Simulation summary

## SrCoN (No. 131)
DFT (r2SCAN) results
theoretical band gap Eg: 0.00 eV

## kyanite (Al₂SiO₅) (No. 2)
hybrid DFT (HSE06) results
theoretical Eg^dir: 7.83 eV
density: 3.67 g/cc
E_hull (compound itself excluded from the hull): 12 meV per atom
expt.: band gap = 9.4 eV (kyanite, 300 K, normal-incidence specular reflectance), density = 3.6 g/cm³ (kyanite, from specific gravity)

## SrAgAuSnS4 (I-4)
r2SCAN+rVV10 results
formation energy: -0.78 eV atom⁻¹

## NiAs-type magnesium sulfide(112̄4) slab (No. 194)
DFT (r2SCAN) results
surface formation energy: 0.76 J/m^2

## Hf3HgB4Bi (P3m1)
DFT (r2SCAN) results
atomic volume: 14.6 Å^3/atom

## Hg2Mo3I5Br3 (P-1)
hybrid DFT (HSE06) results
theoretical Eg^dir: 2.21 eV

## NiThO (No. 123)
DFT (r2SCAN) results
net magnetization: 0.00 Bohr magnetons per atom

## Zn2SiS4 (I-4)
DFT (r2SCAN) results
formation energy: -0.79 eV atom⁻¹